Simulation summary

monoclinic BaAg2TiF8 in P2/m (-1.5% equibiaxial strain in (100)) was studied in PET-MAD-S 1.6 (machine-learned potential), where its cell volume per atom equals 15.5 A^3/atom.

orthorhombic PtCuAl2 in Cmme was studied in PBEsol (remark: without LO-TO splitting), where its top zone-centre optical mode equals 407 1/cm.